Q: What does EAM (force field) give for Ti [Im-3m]?
A: The bulk elastic modulus is 113 GPa.
Experiment gives it a bulk modulus of 89.6 GPa (β, adiabatic, just above the α-β transformation temperature).

Task: estimate the SevenNet-0 (machine-learned potential) result for BaPdAgIn2 [I4mm].
Answer: bulk elastic modulus 50 GPa

Task: estimate the rigid-ion Morse (force field) result for Ba3 O9 Sn1 Ti2 [Cmmm].
Answer: bulk elastic modulus 160 GPa

Task: estimate the PET-MAD-S 1.6 (machine-learned potential) result for Ge1 S1 Se1 Sn1 [P4/mmm].
Answer: bulk elastic modulus 54 GPa